Computed values

3C-SiC (F-43m), C_Si–Al_Si complex, 3C polytype, charge 0, spin 1/2, about Cs symmetry, nucleus: C with 4 Si at 1.88 to 1.89 Å, 2.98 Å from the atom with the most spin, mean of 2 alike
functional: PBEsol on HSE06 geometries
¹³C Fermi contact term a: 5.49 MHz
dipolar ¹³C hyperfine coupling constant T (A∥ = a_iso + 2T): 5.09 MHz
Voronoi spin population of the atom: 0.047 electrons